First-principles data

platinum dialuminide [Fm-3m, cubic], fluorite-type structure, uniaxial strain normal to (111), lateral lattice fixed by r²SCAN -> in-plane normal stress (along [1-10], at the highest stress, positive in tension) 12.7 GPa, in-plane normal stress (perpendicular to [1-10] in the plane, at the highest stress, positive in tension) 12.7 GPa, shortest Pt-Al distance (among the unstrained crystal's neighbours, at the highest stress) 2.65 Å, longest Pt-Al distance (among the unstrained crystal's neighbours, at the highest stress) 3.03 Å, shortest Al-Al distance (among the unstrained crystal's neighbours, at the highest stress) 3.09 Å, longest Al-Al distance (among the unstrained crystal's neighbours, at the highest stress) 3.25 Å